{"compound": "amorphous Al2O3 with 7.2 F per nm²", "system": "reaction Al(OCH3)2* + F* + CH3OH(g) → Al(OCH3)3* + HF(g) at a top Al atom (originally bonded to 2 O and 2 F), 1.11 nm² cell", "method": "HSE06-D3(BJ)//r²SCAN+rVV10", "remark": "not checked against measurements; a state may be metastable; one patch of a glass that a learned potential made; the surface is metastable, as it has a lower form", "reaction energy of ligand uptake [eV]": 0.87}
{"compound": "five-coordinate site of α-AlF3(01-12)", "system": "reaction Al* + F* + CH3SH(g) → Al(SCH3)* + HF(g) at a top Al atom (originally bonded to 5 F), in-plane supercell area: 1.92 nm2", "method": "RPBE//r²SCAN+rVV10", "remark": "not checked against measurements", "reaction energy of ligand uptake [eV]": 1.05}
{"compound": "amorphous HfO2 with 6.7 F per nm²", "system": "reaction HfBr3* + F* + SiBr4(g) → HfBr4* + SiFBr3(g) at a top Hf atom (originally bonded to 5 F and 1 O), 1.19 nm² cell", "method": "r²SCAN+rVV10", "remark": "not checked against measurements; a state may be metastable; one patch of a glass that a learned potential made; the surface is metastable, as it has a lower form", "reaction energy of ligand uptake [eV]": -0.32}
{"compound": "HfF4(100) with one added HfF4 unit", "system": "reaction Hf* + F* + CH4(g) → Hf(CH3)* + HF(g) at the added Hf atom (originally bonded to 6 F), in-plane supercell area: 1.52 nm2", "method": "rev-vdW-DF2//r²SCAN+rVV10", "remark": "not checked against measurements", "reaction energy of ligand uptake [eV]": 2.32}